Calculated properties

- Hf3S4Te2 (P3m1, #156), Nb substitutional on Hf (site 2 of 3), 1 out of 12: LDA density of states within about 0.4 eV of the Fermi level 0.312 states/eV per atom
- Mg3Y3Au2Al (P31m, #157), Pb substitutional on Mg, 1 out of 9: OFR2 density of states within about 0.4 eV of the Fermi level 0.514 states/eV per atom